{"compound": "gaseous SF2", "system": "name: sulfur difluoride", "method": "PBE0-D3(BJ)//ωB97X-D3(BJ)", "remark": "this method's mean absolute error is over its lab check's limit", "AEA [eV]": 1.58}
{"compound": "gaseous C2H5Br", "system": "name: bromoethane", "method": "r²SCAN-D4//ωB97X-D3(BJ)", "remark": "not checked against measurements", "EA_ad (anion is a loosely bound fragment complex) [eV]": 0.68, "anion VDE (anion is a weakly bound complex of fragments) [eV]": 3.50}